First-principles data

At the a hydrogen-like model (on r2SCAN's band mass) level, substitutional scandium on the silicon site (Sc(Si)) in BeZnSi₂As₄ (I4̄, tetragonal) (remark: a hydrogen-like estimate) shows an energy of the defect's acceptor level (E_VBM = 0) of 0.05 eV and an energy separation between the deepest defect level and the nearest band edge of 0.05 eV. According to r2SCAN+rVV10, against HSE06's band edges, substitutional cobalt on the aluminum site (Co(Al)) in Al₄Sb₃As (P4̄3m, cubic) has an energy of the defect's acceptor level (E_VBM = 0) of 0.30 eV and an energy separation between the deepest defect level and the nearest band edge of 0.30 eV. According to r2SCAN, against HSE06's band edges, substitutional arsenic on the sulfur site (As(S)) in Cu₂ZnIn₂S₅ (Cm, monoclinic) has an energy of the defect's acceptor level (E_VBM = 0) of 0.73 eV, an energy separation between the deepest defect level and the nearest band edge of 0.43 eV, a photon energy ħω_max at the maximum of the defect emission band of 0.59 eV and a classical barrier for nonradiative carrier capture of 0.67 eV. At the r2SCAN+rVV10, against HSE06's band edges level, germanium on the selenium site (Ge(Se)) in Ge₄TeSe₃ (Pmn2₁, orthorhombic) shows an energy of the defect's acceptor level (E_VBM = 0) of 0.22 eV and an energy separation between the deepest defect level and the nearest band edge of 0.22 eV. At the a hydrogen-like model (on r2SCAN's band mass) level, interstitial F in Al2SiTe (I-42d) (remark: a hydrogen-like estimate) shows an energy of the defect's acceptor level (E_VBM = 0) of 0.04 eV and an energy separation between the deepest defect level and the nearest band edge of 0.04 eV. At the r2SCAN, against HSE06's band edges level, In on Si's site in Zn2SiO4 (R-3) shows an energy of the defect's acceptor level (E_VBM = 0) of 1.95 eV, a photon energy ħω_max at the maximum of the defect emission band of 1.93 eV and a classical barrier for nonradiative carrier capture of 0.97 eV. At the r2SCAN+rVV10, against HSE06's band edges level, Cu on Mg's site in Mg4TeSe2S (P-4m2) shows an energy of the defect's acceptor level (E_VBM = 0) of 1.60 eV, an energy separation between the deepest defect level and the nearest band edge of 1.27 eV, a photon energy ħω_max at the maximum of the defect emission band of 1.03 eV and a classical barrier for nonradiative carrier capture of 1.14 eV. At the r2SCAN, against HSE06's band edges level, substitutional strontium on the yttrium site (Sr(Y)) in CaY₂O₄ (Fd3̄m, cubic) shows an energy of the defect's acceptor level (E_VBM = 0) of 1.15 eV and an energy separation between the deepest defect level and the nearest band edge of 1.15 eV.